DFT results

1. CaCe2F4S2 [I4/mmm]: r²SCAN m_n* parallel to the (001) plane 0.40 m0, electron mass parallel to the c-axis 3.7 m0
2. Sr2CoTaO6 [C2/m]: r2SCAN+U effective electron mass along a* 0.70 m0, electron mass parallel to the c-axis 0.71 m0, effective electron mass in the b direction 0.71 m0
3. K4S6SiSn [P1]: r2SCAN+rVV10 electron m* at 10° relative to the c axis 0.85 m0, effective mass of conduction electrons along a direction inclined 5° to the reciprocal lattice vector a* 1.7 m0, effective mass of electrons at an angle of 7° to the crystallographic b axis 2.2 m0
4. MgO10P2V2 [C2/m]: r2SCAN+U effective electron mass in the b direction 4.4 m0, electron effective mass along a 11 m0
5. GaHfO6Sb [P42nm]: r²SCAN m_n* parallel to the (001) plane 0.39 m0, electron mass parallel to the c-axis 0.35 m0
6. strontium lead oxide (SrPbO2) [P21/m]: r2SCAN+rVV10 effective electron mass in the b direction 0.67 m0, electron effective mass m_e* at 7° from a 0.78 m0, m_e* (7° from c*) 2.8 m0
7. FeGeOSe [Pca21]: r2SCAN+rVV10 electron mass parallel to the c-axis 1.6 m0, electron effective mass along a 12 m0, effective electron mass in the b direction 36 m0
8. C18H8S6 [P21/c]: r2SCAN+rVV10 electron effective mass along a 2.7 m0, effective electron mass in the b direction 3.2 m0, electron effective mass perpendicular to the ab plane 41 m0
9. rubidium manganese tin oxide (Rb2MnSnO4) [I-4]: r2SCAN+U m_n* parallel to the (001) plane 0.42 m0, electron mass parallel to the c-axis 0.39 m0
10. At2Cs [I4/mmm]: r2SCAN+rVV10 m_n* parallel to the (001) plane 1.8 m0, electron mass parallel to the c-axis 0.21 m0
11. potassium magnesium hydride (K2MgH4) [I4/mmm]: r²SCAN m_n* parallel to the (001) plane 0.47 m0, electron mass parallel to the c-axis 0.52 m0
12. C17H15BrO [C2]: r2SCAN+rVV10 effective electron mass in the b direction 6.0 m0, m_e* (10° from c*) 18 m0, electron effective mass m_e* at 10° from a 45 m0